Simulation summary

crystal  system  method  remark  result
H₃O⁺-assisted hydrolysis of the Nb–N bond of NbO(OH)₂-NHNbO(OH)₂ (a model cluster for the oxidized niobium nitride surface) in water  microsolvated by 3 additional H2O, c(etchant) = 1 mol/L, bond hydrolysis  PBE0-D3(BJ)/SMD//B3LYP-D4  this method missed its lab check; the change with temperature is unreliable; rough, as its top isn't a saddle; the metal has fewer neighbors than in many solids, so may react far more easily than its film; the metal may hold too few waters; ωB97M-V's barriers on metals are below measured ones; forms with a further bridge, which can be much lower, were left out  base-10 logarithm of the per-bond Eyring rate in s⁻¹ at 80 °C and an etchant concentration of 1 mol L⁻¹ 9.1; base-10 logarithm of the per-bond Eyring rate in s⁻¹ at 160 °C and an etchant concentration of 1 mol L⁻¹ 10.1
Si(OSiH₃)₂(CH₃)–OSiH₃ + HF₂⁻(aq) (Si–O cleavage, low-k SiCOH cluster model)  extra explicit waters: 3, etchant: 1 M, mechanism: associative  PBE0-D3(BJ)/SMD//B3LYP-D4  this method missed its lab check; the change with temperature is unreliable  base-10 logarithm of the per-bond Eyring rate in s⁻¹ at 80 °C and an etchant concentration of 1 mol L⁻¹ 0.5
aqueous cleavage of the Si-Si bond of SiH2(OH)-SiH2CH3 (a cluster model of carbon-doped silicon) by F⁻  extra explicit waters: 3, etchant: 1 M, mechanism: associative  DLPNO-CCSD(T)/CBS//B3LYP-D4 plus ωB97M-V/SMD solvation  this method missed its lab check; the change with temperature is unreliable  base-10 logarithm of the per-bond Eyring rate in s⁻¹ at 80 °C and an etchant concentration of 1 mol L⁻¹ -2.0
aqueous-phase scission of the hafnium–oxygen bond in Hf(OH)₂F-OHf(OH)₃ (a molecular model for HfO₂) by HCl  pathway with the new ligand coordinating to the metal first, 3 additional explicit waters, preformed etchant complex at 1 mol/L  PBE0-D3(BJ)/SMD//B3LYP-D4  this method missed its lab check; the change with temperature is unreliable; the metal has fewer neighbors than in many solids, so may react far more easily than its film; the metal may hold too few waters; ωB97M-V's barriers on metals are below measured ones; forms with a further bridge, which can be much lower, were left out  log₁₀(k_TST/s⁻¹) per bond (80 °C, [preassociated etchant] = 1 M) 5.5